{"compound": "Cd5Te4S", "space_group": "I-4", "method": "r2SCAN+rVV10", "incompressibility [GPa]": 46}
{"compound": "Ca5Bi3O", "space_group": "I4/mcm", "method": "r2SCAN+rVV10", "G [GPa]": 21, "Young's modulus of elasticity [GPa]": 53}
{"compound": "CsCu2In9", "space_group": "P6/mmm", "method": "r2SCAN+rVV10", "elongation of the equilibrium crystal shape": 1.08, "flatness of the equilibrium crystal shape": 1, "fractional area of the dominant set of symmetry-equivalent faces on the Wulff polyhedron [%]": 41, "average surface energy of the equilibrium crystal shape [J m⁻²]": 0.52, "nanoparticle formation energy (size 5 nm) [eV per atom]": 0.010, "sphericity Ψ of the equilibrium particle shape": 0.95}
{"compound": "RbBa2Bi5", "space_group": "Cmc21", "method": "HSE", "calculated energy band gap [eV]": 0.27}